{"formula": "clean (110) surface of molybdenum", "case": "Cl atom (bonded to Ta) of intact adsorbed TaCl5, adsorbed at an areal density of 0.89/nm²", "xc": "r²SCAN ΔSCF on r²SCAN+rVV10 geometries", "remark": "not checked against measurements; at best metastable, as a reacted form is lower", "initial-state part of the Cl 2p3/2 shift (relative to Cl bonded to Ta in gaseous TaCl5, a mean over 5 such atoms, after adding the adsorbate-free surface's work function) [eV]": -1.96}
{"formula": "pristine (101) facet of anatase TiO₂", "case": "Cl atom (bonded to Cl, and to Ti of the surface) of intact adsorbed Cl2, adsorbed at an areal density of 0.86/nm²", "xc": "r²SCAN ΔSCF on r²SCAN+rVV10 geometries", "remark": "not checked against measurements", "initial-state part of the Cl 2p3/2 shift (relative to Cl bonded to Cl in gaseous Cl2) [eV]": 0.94}
{"formula": "hydroxylated hexagonal La2O3(0001), with 10.0 OH per nm²", "case": "Cl atom (in AlCl2; bonded to Al; accepting an H bond from O; one of 2 alike) of the adsorbed product of the step O-H* + AlCl3 → O-AlCl2* + HCl, coverage 0.83 per nm²", "xc": "r²SCAN ΔSCF on r²SCAN+rVV10 geometries", "remark": "not checked against measurements; one of several forms of this termination; the surface is metastable, as it has a lower form; the product may have lower forms", "initial-state part of the Cl 2p3/2 shift (relative to Cl bonded to Al in gaseous AlCl3) [eV]": -2.33}
{"formula": "clean NiSi(010) (Pnma setting, b the shortest axis)", "case": "Cl atom (bonded to Ta; Cl-Ta 2.35 Å) of intact adsorbed TaCl5, adsorbed at an areal density of 0.89/nm²", "xc": "r²SCAN ΔSCF on r²SCAN+rVV10 geometries", "remark": "not checked against measurements; the thin slab distorts; the surface is metastable, as it has a lower form; at best metastable, as a reacted form is lower", "initial-state part of the Cl 2p3/2 shift (relative to Cl bonded to Ta in gaseous TaCl5, a mean over 5 such atoms, after adding the adsorbate-free surface's work function) [eV]": -1.05}